DFT results

According to HSE06, orthorhombic Ti2HfGeO8 (space group Cmm2) has a theoretical bandgap of 3.3 eV.
At the HSEsol level, cubic GaLi3 (space group Fm-3m) (-1.2% biaxial strain parallel to (110)) shows a cell volume per atom of 15 A^3/atom.
According to PBEsol, tetragonal ordered CaS0.25Se0.75 (space group P4/mmm) has a cell volume per atom of 25 A^3/atom.
At the r2SCAN level, trigonal Sc2C (space group P-3m1) (-0.5% biaxial strain parallel to (0001)) shows a minimum optical phonon frequency ω_min at the Γ point (imaginary modes negative) of 205.4 cm⁻¹.
According to rSCAN, TiRuCoGa (space group F-43m) has a cell volume per atom of 13 A^3/atom.
At the HSE06 level, ZrScV10 (space group C2/m) shows a theoretical bandgap of 0.0 eV.
According to evGW0@PBEsol, hexagonal ScRbO2 (space group P63/mmc) (at p = 4.5 GPa) has a theoretical direct gap E_g,dir of 6.374 eV.
According to PET-OMat-S (machine-learned potential), trigonal Cu2GeTe3 (space group P31m) has a minimum optical phonon frequency ω_min at the Γ point (imaginary modes negative) of 31.27 cm⁻¹.